crystal & symmetry & case & method & result & observed \\
\hline
ZrSe2I2 & - & Se-site As (site 1 of 2) in a sheet, 1 in 12 & hybrid DFT (HSE06) & lattice parameter a 7.390 angstrom; b lattice parameter 12.91 angstrom; vertical height h between the lowest and highest atoms 4.306 angstrom; ⟨dNN⟩ at the dopant site 2.313 angstrom; change in the in-plane area per atom 1.004 % & - \\
Cu3Au-type NbIr3 & - & - & DFT (r2SCAN) & lattice parameter a 3.899 angstrom & a = 3.89 Å (L1_2) \\
Cu4In3GaO8 & P2/m, No. 10 & O-site N (site 3 of 4), 1 in 16 & DFT (r2SCAN) & lattice parameter a 5.582 angstrom; b lattice parameter 3.225 angstrom; lattice parameter c 11.54 angstrom; ⟨dNN⟩ at the dopant site 1.787 angstrom; change in average atomic volume 0.229 % & - \\
Ga2SiSe & I-42d, No. 122 & - & DFT (r2SCAN) & lattice parameter a 5.679 angstrom; lattice parameter c 11.48 angstrom & - \\
Pd4Au & Immm, No. 71 & - & DFT (r2SCAN) & lattice parameter a 2.802 angstrom; b lattice parameter 3.926 angstrom; lattice parameter c 14.03 angstrom & - \\
SiSb4Te7 & P-3m1, No. 164 & Si-site Bi, 1 in 4 & r2SCAN+rVV10 & lattice parameter a 4.289 angstrom; lattice parameter c 23.91 angstrom; average of the 6 shortest interatomic distances from the doping site 3.104 angstrom; change in average atomic volume 1.064 % & - \\
Zr3SnN & Cmcm, No. 63 & N-site P, 1 in 6 & DFT (r2SCAN) & lattice parameter a 3.542 angstrom; b lattice parameter 11.73 angstrom; lattice parameter c 9.093 angstrom; average of the 6 shortest interatomic distances from the doping site 2.502 angstrom; change in average atomic volume 2.776 % & - \\
KLuO2 & R-3m & - & hybrid DFT (HSE06) & lattice parameter a 3.387 angstrom; lattice parameter c 18.57 angstrom; density ρ 6.644 g/cm^3; nearest-neighbor distance averaged over all atoms 2.388 angstrom; shortest interatomic distance d_min 2.262 angstrom & - \\
IrRh3 & Pm-3m, No. 221 & - & DFT (r2SCAN) & lattice parameter a 3.811 angstrom & - \\
HfZrSn & Pnma & - & DFT (r2SCAN) & lattice parameter a 5.941 angstrom; b lattice parameter 4.842 angstrom; lattice parameter c 9.139 angstrom; density ρ 9.814 g/cm^3; nearest-neighbor distance averaged over all atoms 2.989 angstrom; shortest interatomic distance d_min 2.981 angstrom & - \\
Ga4Al3P7 & Imm2, No. 44 & - & DFT (r2SCAN) & lattice parameter a 3.865 angstrom; b lattice parameter 27.05 angstrom; lattice parameter c 5.461 angstrom & - \\
SrSnO3 & Imma, No. 74 & Sn-site Si, 12.5% Si & hybrid DFT (HSE06) & lattice parameter a 5.650 angstrom; b lattice parameter 7.952 angstrom; lattice parameter c 5.687 angstrom; average of the 6 shortest interatomic distances from the doping site 1.855 angstrom; change in average atomic volume -3.197 % & - \\